{"formula": "Ru2CuNi", "sg": "P4mm", "case": "on the lattice of Ru2PtNi", "xc": "r2SCAN", "calculated energy band gap [eV]": 0.00}